First-principles data

1. reconstructed NH2- and NH-terminated amorphous Si3N4 surface with 0.9 HCl/nm² added, recoil ejection of Cl from the surface, Cl recoil perpendicular to and away from the surface, site 0.42 Å below the outermost atom, 1 Cl–Si surface bond, cell area 1.16 nm², 0 K: r2SCAN (remark: a learned potential made the glass) Cl–Si internuclear separation for the bond holding it to the surface before the recoil is applied 2.08 Å, Bader charge on the kicked Cl atom before the kick -0.79 e, average net atomic charge (Bader) per Si atom bonded to it before the recoil is applied 3.03 e